DFT results

When CaRu2CP (space group Cmcm) is calculated with r²SCAN, the ruthenium 4d occupation number per atom is 7.4, the centroid of the occupied Ru 4d PDOS (E$_{F}$ = 0) is -3.16 eV, the carbon 2p occupation number per atom is 3.2, the centroid of the occupied C 2p PDOS (E$_{F}$ = 0) is -4.24 eV, the phosphorus 3p occupation number per atom is 3.7 and the centroid of the occupied P 3p PDOS (E$_{F}$ = 0) is -4.80 eV.
We ran r²SCAN+rVV10 on cubic MnAu$_{3}$Te$_{4}$ (space group P$\bar{4}$3m) and found that its tellurium 5p occupation number per atom is 4.4 and its centroid of the occupied Te 5p PDOS (E$_{F}$ = 0) is -3.06 eV.
When hexagonal LaVGe$_{3}$ (space group P6$_{3}$/mmc) is calculated with r²SCAN, the germanium 4s occupation number per atom is 1.3, the centroid of the occupied Ge 4s PDOS (E$_{F}$ = 0) is -8.69 eV, the germanium 4p occupation number per atom is 2.7 and the centroid of the occupied Ge 4p PDOS (E$_{F}$ = 0) is -2.96 eV.
When tetragonal Sr$_{2}$Ir$_{4}$Ga$_{3}$Sn (space group P$\bar{4}$m2) is calculated with r²SCAN, the tin 5s occupation number per atom is 1.4, the centroid of the occupied Sn 5s PDOS (E$_{F}$ = 0) is -8.09 eV, the tin 5p occupation number per atom is 2.6 and the centroid of the occupied Sn 5p PDOS (E$_{F}$ = 0) is -3.91 eV.
When CsNa3Hg (space group P21/m) is calculated with r²SCAN, the cesium 5p occupation number per atom is 6.0, the centroid of the occupied Cs 5p PDOS (E$_{F}$ = 0) is -10.74 eV, the mercury 5d occupation number per atom is 10 and the centroid of the occupied Hg 5d PDOS (E$_{F}$ = 0) is -7.53 eV.
We ran r²SCAN+U on orthorhombic Sr$_{4}$Y$_{2}$Cu$_{4}$Fe$_{2}$O$_{15}$ (space group Fmmm) and found that its yttrium 4d occupation number per atom is 1.2, its barycentre of the filled part of the Y 4d band referenced to the valence band edge E$_{v}$ is -3.33 eV, its copper 3d occupation number per atom is 9.2, its barycentre of the filled part of the Cu 3d band referenced to the valence band edge E$_{v}$ is -3.75 eV, its iron 3d occupation number per atom is 5.7 and its barycentre of the filled part of the Fe 3d band referenced to the valence band edge E$_{v}$ is -5.68 eV.
When monoclinic K$_{2}$ZnPH (space group P2$_{1}$/m) is calculated with r²SCAN, the potassium 3p occupation number per atom is 6.0, the barycentre of the filled part of the K 3p band referenced to the valence band edge E$_{v}$ is -14.19 eV, the zinc 3d occupation number per atom is 10, the barycentre of the filled part of the Zn 3d band referenced to the valence band edge E$_{v}$ is -6.54 eV, the phosphorus 3p occupation number per atom is 4.8 and the barycentre of the filled part of the P 3p band referenced to the valence band edge E$_{v}$ is -0.90 eV.
When orthorhombic Ca$_{2}$Zn$_{4}$Al$_{3}$ (space group Cmce) is calculated with r²SCAN, the zinc 3d occupation number per atom is 10, the centroid of the occupied Zn 3d PDOS (E$_{F}$ = 0) is -7.58 eV, the aluminum 3p occupation number per atom is 3.2 and the centroid of the occupied Al 3p PDOS (E$_{F}$ = 0) is -2.83 eV.
We ran r²SCAN on orthorhombic V$_{4}$P$_{2}$N (space group Pbam) and found that its vanadium 3d occupation number per atom is 3.9, its centroid of the occupied V 3d PDOS (E$_{F}$ = 0) is -2.51 eV, its phosphorus 3p occupation number per atom is 3.6, its centroid of the occupied P 3p PDOS (E$_{F}$ = 0) is -4.81 eV, its nitrogen 2p occupation number per atom is 4.1 and its centroid of the occupied N 2p PDOS (E$_{F}$ = 0) is -6.41 eV.
When tetragonal SrIrGe$_{2}$Si (space group I4mm) is calculated with r²SCAN, the iridium 5d occupation number per atom is 8.2, the centroid of the occupied Ir 5d PDOS (E$_{F}$ = 0) is -3.11 eV, the germanium 4s occupation number per atom is 1.5, the centroid of the occupied Ge 4s PDOS (E$_{F}$ = 0) is -8.44 eV, the germanium 4p occupation number per atom is 2.8 and the centroid of the occupied Ge 4p PDOS (E$_{F}$ = 0) is -3.44 eV.
When V2FePt6 (space group P-62m) is calculated with r²SCAN, the vanadium 3d occupation number per atom is 3.8, the centroid of the occupied V 3d PDOS (E$_{F}$ = 0) is -2.35 eV, the iron 3d occupation number per atom is 6.5, the centroid of the occupied Fe 3d PDOS (E$_{F}$ = 0) is -3.80 eV, the platinum 5d occupation number per atom is 9.0 and the centroid of the occupied Pt 5d PDOS (E$_{F}$ = 0) is -3.88 eV.
We ran r²SCAN on monoclinic La$_{11}$Ni$_{4}$Ge$_{6}$ (space group C2/m) and found that its germanium 4s occupation number per atom is 1.4, its centroid of the occupied Ge 4s PDOS (E$_{F}$ = 0) is -7.90 eV, its germanium 4p occupation number per atom is 3.1 and its centroid of the occupied Ge 4p PDOS (E$_{F}$ = 0) is -1.68 eV.